Calculated properties

| Formula | Space group | System | Functional | Remark | Result |
|---|---|---|---|---|---|
| low quartz (silica) | - | Zr replacing Si adjacent to the H interstitial (Zr_Si–H_i), charge 0, spin 1/2, about C1 symmetry, nucleus: Si with 4 O at 1.61 to 1.62 Å, 4.93 Å from the atom with the most spin | DD-PBE0 on HSE06 geometries | this charge is never the stable one; the isotropic part lacks core polarization | ²⁹Si Fermi contact term -14.3 MHz; anisotropic HF interaction constant b for ²⁹Si (defined by A∥ = a + 2b) -0.81 MHz |
| bare W(110) | - | MoCl5 adsorbed on a full inhibitor layer of butylphosphonic acid (bound by BuPO3H2 → PC4H10O3* + ½ H2; 5.4 per nm²), 1.48 nm² cell | transition-state theory on r2SCAN+rVV10 | not checked against measurements; each molecule is taken to wait as the bound ion; the adsorbed precursor is ionized, so this holds only at about one per cell; with estimated vibrations | Arrhenius desorption activation energy of the intact molecule at 400 °C 1.93 eV; log10 of the pre-exponential factor for molecular desorption in s⁻¹ at 400 °C 16.8; lg(k_des/s⁻¹), molecular desorption, T = 250 °C -1.8; lg(k_des/s⁻¹), molecular desorption, T = 400 °C 2.4; lg(k_des/s⁻¹), molecular desorption, T = 550 °C 5.0 |
| FeSi-type AlPt | - | - | r2SCAN | not checked against measurements | ρ₀λ product (constant mean free path approximation) 37.3 ×10⁻¹⁶ Ω m² |
| Cl on O's site in amorphous InGaZnO4 (cooled at 3 K/ps) | - | at an O site originally bonded to Ga at 1.89 Å, Ga at 1.89 Å, Ga at 1.92 Å, Fermi level at the conduction band minimum, against ½Cl2 and ½O2 | HSE06 (relaxed in HSE06) | a learned potential made the glass; not checked against measurements; one site in one model; includes a lasting rearrangement of the glass | energy required to form the defect in charge state +1 1.62 eV; energy required to form the defect in charge state -1 3.14 eV |
| gaseous GaMe(NiPr2)⁻ | - | singlet, anion of: (diisopropylamido)(methyl)gallium | ωB97X-D3(BJ) | - | distance between the central Ga atom and a coordinating C atom 2.096 Å; r(Ga-N) 1.969 Å; angle subtended at Ga by C and N 99 deg |
| iridium (Ir) | Fm-3m, #225 | suspended (110)-oriented film, 0.27 nm in thickness,, 2-layer slab | PBEsol + non-self-consistent spin-orbit coupling on rescaled r2SCAN geometries | - | DOS at E_F 1.09 states/(eV atom) |
| CrO2Cl2(OH)⁻ (aq) | - | singlet, trigonal-bipyramidal structure | ωB97M-V/SMD//B3LYP-D4 with 12 explicit outer waters | a species often fell apart among outer waters | net intrinsic atomic orbital charge of the outer-sphere water molecules -0.07 e |
| β-Si3N4(0001) with 6.0 NH2 and 6.0 NH per nm² | - | Si atom (in C4H12NSi; bonded to 2 H and N, and to N of the surface) of the adsorbed product of the step N-H* + SiH2(NEt2)2 → N-SiH2(NEt2)* + HNEt2, coverage 0.67 per nm² | HSE06 ΔSCF on r2SCAN+rVV10 geometries | its lab check passed, but had no case like this; the product may have lower forms | Si 2p3/2 core ionization energy (relative to the vacuum level of the surface with no adsorbate, calibrated using one experimental peak) 105.05 eV; Si 2p3/2 chemical shift referenced to the substrate's own Si 2p3/2 line 0.38 eV |
| silicon carbodiimide nitride (Si2CN4) | Aea2, #41 | As interstitial (As_i) | r2SCAN with HSE06 band edges | a lower state may be missing; an unsure finite-size correction; the carriers may be the host's own; a charge may not be stable; the host's gap may be too narrow | (-2/-3) defect level above the top of the valence band 5.04 eV; (-2/-3) defect level below the bottom of the conduction band 0.74 eV |
| HNEtMe adsorbed on bare RuAl(110) | - | molecularly adsorbed at 1.00 per nm² | rev-vdW-DF2 | - | shortest N_ads–Ru_surf bond distance 2.29 Å |
| isolated Sn⁰–Xe⁰ atom pair | - | lowest-lying state found, central collision (b = 0), energy in the centre-of-mass frame | scalar-relativistic PBE0 | not checked against measurements | closest-approach distance at 1000 eV 0.742 Å; closest-approach distance at 3000 eV 0.533 Å |
| amorphous gallium-zinc oxide (5:1 Ga:Zn) | - | O atom (neighbours Ga at 1.84 Å (which has 4 O), Ga at 1.91 Å (3 O), Ga at 2.00 Å (5 O); 3.38 Å from the defect) at an O vacancy holding one H (charge 0; as H on metal; the missing O was bonded to 3 Ga; nearest metals Ga at 1.8 Å, Ga at 2.0 Å, Ga at 2.1 Å, Ga at 3.2 Å and Ga at 3.4 Å) | HSE06 on r2SCAN geometries | a learned potential made the glass; it may ionize in a larger cell; this form is never the stable one in HSE06 | spin-up minus spin-down s-electron count in the atomic PAW sphere 0.009 electrons; spin-up minus spin-down p occupancy of the atom's PAW sphere 0.045 electrons |
| H2O2-induced Si–Ge bond oxidation with F⁻ participation in aqueous medium for a cluster mimicking SiGe (SiH2(GeH3)-GeH3) | - | 3 extra explicit H2O, preassociated etchant at 1 mol/L, multistep oxidation | LC-ωPBE-D3(BJ)/SMD//B3LYP-D4 | this method missed its lab check | G_rel of the reactant complex (RC) at 25 °C, with the infinitely separated reactants set to zero 20.5 kJ mol⁻¹; G(TS1) − G(separated reactants) for Si–O bond formation with H transfer at 25 °C 75.8 kJ mol⁻¹; ΔG_IM relative to the sum of the isolated reactants (adduct intermediate, T = 25 °C) 76.6 kJ mol⁻¹; G(TS2) − G(separated reactants) at 25 °C (TS2: Ge–O formation, Si–Ge and O–O cleavage, H transfer) 129.2 kJ mol⁻¹; relative free energy of the product complex (PC) at 25 °C, with the sum of the isolated reactants set to zero -399.0 kJ mol⁻¹ |
| gas-phase ion-pair dissociation e⁻ + SiH2FI → SiH2F⁺ + I⁻ + e⁻ | - | - | PBE0-D3(BJ)//ωB97X-D3(BJ) | not checked against measurements | 0 K thermochemical threshold energy 8.49 eV |
| gas-phase reaction AlH2(nPr) → AlH + C3H8 | - | - | ωB97M-V//PBE0-D3(BJ) | not checked against measurements | reaction enthalpy ΔH_r at T = 298 K 101.6 kJ mol⁻¹; ΔG (298 K, 1 bar) 66 kJ mol⁻¹; ΔG (500 K, 1 bar) 41 kJ mol⁻¹; ΔG (700 K, 1 bar) 18 kJ mol⁻¹ |
| clean TiN(100) | - | trichloro(cyclopentadienyl)hafnium adsorbed, supercell area of 1.16 nm² | transition-state theory on optB88-vdW//r2SCAN+rVV10 | not checked against measurements | Arrhenius desorption activation energy of the intact molecule at 250 °C 2.32 eV; lg(k_des/s⁻¹), molecular desorption, T = 150 °C -8.2; lg(k_des/s⁻¹), molecular desorption, T = 250 °C -2.9; lg(k_des/s⁻¹), molecular desorption, T = 350 °C 0.7; lg(k_des/s⁻¹), molecular desorption, T = 450 °C 3.2 |
| Ni(tmeda)Cl2 + AlI3 → Ni(tmeda)Cl + AlClI3 with each species adsorbed on Al/Ni-terminated NiAl(110) | - | tmeda: tetramethylethylenediamine | harmonic transition-state theory on RPBE//rev-vdW-DF2 | an adsorbate has partly split; the saddle is mainly another motion than the bond's breaking; further bonds break past the saddle | log10 k_b (s⁻¹ per site, unit coverages) at 300 °C 1.8 |
| isolated Sc⁰–Ru⁰ atom pair | - | lowest electronic state found, classical scattering, repulsive part of the potential, Sc projectile on a stationary Ru target, lab-frame energy | scalar-relativistic r2SCAN | not checked against measurements | nuclear contribution to the stopping cross section at 144 eV 223 eV Å²; nuclear contribution to the stopping cross section at 433 eV 436 eV Å²; nuclear contribution to the stopping cross section at 1445 eV 820 eV Å²; nuclear contribution to the stopping cross section at 4334 eV 1240 eV Å² |
| Ru(0001) (clean surface) | - | reaction Hf(MeCp)2Me(OMe) → Hf(MeCp)2(OMe)* + Me* (Hf(MeCp)2Me(OMe) = methoxo(methyl)bis(methylcyclopentadienyl)hafnium) at a full inhibitor layer of bis(dimethylamino)dimethylsilane (bound by SiMe2(NMe2)2 → SiC6H17N2* + ½ H2; 1.9 per nm²), supercell area of 1.57 nm² | optB88-vdW//r2SCAN+rVV10 | not checked against measurements; an unconfirmed saddle; the inhibitors move aside, over an unknown barrier | transition-state energy relative to the separated reactants 0.76 eV; activation energy from the adsorbed state 1.77 eV; shift of the transition-state energy by the inhibitor, inhibited less uninhibited surface, each at its best site 2.07 eV |
| near-interface Ga dangling bond backed by three N, Al2SiO5 on GaN(0001) | - | 0.9 Å into the GaN from interface 1, the Ga face, (0001), of GaN against Al2SiO5, total charge 0, reaction: Ga• + HF → Ga-F + H | LC-ωPBE | one path at one site in one model; not checked against measurements | ΔE‡ (forward) 0.13 eV; activation energy of the reverse reaction 0.60 eV; reaction energy ΔE_r (E_FS − E_IS) -0.47 eV |
| reaction CHOH(a) → COH(a) + H(a) on RhSi(011) in the MnP structure with Si termination (axes b < a < c) | - | - | rev-vdW-DF2 | not checked against measurements | reaction energy E_rxn, non-interacting separate adsorbates 0.76 eV |
| mono-F-terminated Si(100)-(2×1) (one F bonded to each dimer atom) | - | etch step F2(g) → F (on a further Si and a further Si) + F (on its neighbour Si), with the surface's Si-Si parted (the first reaction of F2 near the Ge-Si dimer bond of (*Si)2(*SiF)GeF; Ge in place of the reacting Si atom), cell area 1.18 nm² | transition-state theory on rev-vdW-DF2//r2SCAN+rVV10 | r2SCAN+rVV10 missed its lab check on barriers; another bond may react more easily | log10 of the rate per vacant site in s⁻¹ for barrier crossing from the gas phase, 1 Torr and 25 °C 4.3; log10 of the rate per vacant site in s⁻¹ for barrier crossing from the gas phase, 1 Torr and 250 °C 3.6; log10 of the rate per vacant site in s⁻¹ for barrier crossing from the gas phase, 1 Torr and 600 °C 3.5 |
| bare Rh(111) | - | C atom (bonded to H and 2 C, and to 3 Rh of the surface) of intact adsorbed MgCp2, coverage 1.01 per nm² | PBEsol ΔSCF on r2SCAN+rVV10 geometries | its lab check passed, but had no case like this; partly dissociated, with a bond stretched by over 18%; at best metastable, as a reacted form is lower | binding energy E_b of the carbon 1s level with respect to the Fermi energy after calibration to one experimental line 284.57 eV |
| +2 charge state of the peroxide created when holes self-trap in amorphous 10:1:1 In-Ga-Zn oxide | - | on atoms within a few Å of an O site at the top of the valence band, originally bonded to Ga at 1.89 Å, In at 2.10 Å, In at 2.25 Å, In at 2.38 Å, Fermi level at the conduction band minimum, against the perfect film | r2SCAN | a learned potential made the glass; not checked against measurements, and a related check on crystals missed; one site in one model; includes a lasting rearrangement of the glass | energy required to form the defect in charge state +2 2.06 eV |
| CsCl-type RhAl(110) with one Al adatom per surface cell | - | lateral cell area of 100 Å² | LAK + Boltzmann transport | the same calculation in r2SCAN missed its lab check on pure metals; a wider cell would probably scatter more | surface diffuseness 1 − p (0 = fully specular) 0.225; thickness-normalized surface resistivity contribution, Δρ·t per surface, thick film, current-direction average 6.60 μΩ cm nm; surface-scattering contribution to the resistivity–thickness product per surface, thick-film limit, current along [001] 7.42 μΩ cm nm; surface-scattering contribution to the resistivity–thickness product per surface, thick-film limit, current along [1-10] 5.89 μΩ cm nm; σ_diff per defect 12.6 Å²; increase in ρt over the clean surface, normalized to 1 defect per nm² 3.70 μΩ cm nm |
| (100)-oriented orthorhombic HfO2 on amorphous SiO2 | - | O atom (bonded to 1 Si at 1.66 Å and 2 Hf at 2.06 to 2.32 Å; 2.9 Å from the defect's centre; 0.2 Å into the amorphous SiO2 from the interface) at interstitial O (charge -2; 0.6 Å into the amorphous SiO2 from the interface) in a stack | HSE06 | one small model of the interface | O IAO charge (ground state) -0.82 e |
| gas-phase reaction Lu(OMe)3 → LuH(OMe)2 + HCHO | - | - | CCSD(T)//PBE0-D3(BJ) | not checked against measurements; the saddle lies below the separated products | one-step activation enthalpy at 298 K 164.4 kJ mol⁻¹ |
| 3R-molybdenum disulfide | - | C replacing Mo (CMo) | r2SCAN+rVV10 with HSE06 band edges | - | (0/-1) defect level above the top of the valence band 0.56 eV; (0/-1) defect level below the bottom of the conduction band 0.87 eV; (-1/-2) defect level above the top of the valence band 1.09 eV; (-1/-2) defect level below the bottom of the conduction band 0.34 eV |
| (Al, V)-codoped t-HfO2 (P42/nmc) with dopants on 6.25% and 6.25% of cation sites, respectively | - | cell and ions relaxed to zero stress, single Hf28Al2V2O64 SQS cell | r2SCAN+rVV10 | this method missed its lab check; the tetragonal cell is distorted, and is tetragonal only on average | mean static k value at fixed strain 30.4; smallest eigenvalue of the static ε_r tensor at zero strain change 19.1; intermediate principal low-frequency dielectric constant at constant strain, ionic plus electronic 34.6; ε_max^S (static, largest principal value) 37.5 |
| SrHfO3 perovskite | - | relaxed to zero stress, Pnma symmetry, referred to the pseudocubic cell with a ≤ b ≤ c | LDA | not checked against measurements | mean metal–anion–metal bridging angle between octahedra 155.5 deg; maximum lattice angle deviation from 90° 0.5 deg |
| tantalum nitride (TaN) | P-6m2, #187 | freestanding [10-10]-oriented nanowire, 0.73 nm in diameter,, 20 atoms/cell, cell formula Ta10N10 | PBEsol on rescaled r2SCAN geometries | - | largest local magnetic moment on any atom 0.30 Bohr magnetons; minimum atomic magnetic moment m_min (negative when opposite to the largest moment) -0.03 Bohr magnetons; sum of local magnetic moments per 20-atom cell 0.95 Bohr magnetons |
| substrate-free HfO2 film 8 cation layers thick, cut parallel to the (112) plane of the tetragonal P42/nmc crystal | - | +1.5% biaxially strained bare slab, indexed to a 3.6 × 3.6 × 5.2 Å cell | r2SCAN+rVV10 | not checked against measurements; it may have no barrier to the lower form; only metastable | E_surf (mean of both faces, relative to the equally strained crystal) 2.06 J m-2; energy above the unstrained bulk P21/c phase 744.5 meV per cation; energy relative to the most stable structure found for this film 102 meV per cation; magnitude of the vacuum-level offset between the two faces 0.80 eV |